Computed values

Mo(CH2CHCHCH2)(CH2CHCCH2) adsorbed on Mo(110) by rev-vdW-DF2 -> shortest molybdenum-molybdenum bond from adsorbate to surface 2.42 Å, d_min(C–Mo), adsorbate C to surface Mo 2.12 Å, d_min(H–Mo), adsorbate H to surface Mo 2.17 Å, longest C-C bond length in the adsorbate 1.51 Å, r_max(Mo–C), adsorbate-internal bonds 2.56 Å
Mo(NH2)Br4 adsorbed on Mo/N-terminated β-Mo2N(001) by rev-vdW-DF2 -> shortest molybdenum-molybdenum bond from adsorbate to surface 2.93 Å, d_min(Br–Mo), adsorbate Br to surface Mo 2.57 Å, d_min(N–Mo), adsorbate N to surface Mo 2.12 Å, r_max(Mo–Br), adsorbate-internal bonds 2.65 Å, intra-adsorbate Mo–N bond length 2.10 Å, intra-adsorbate N–H bond length 1.03 Å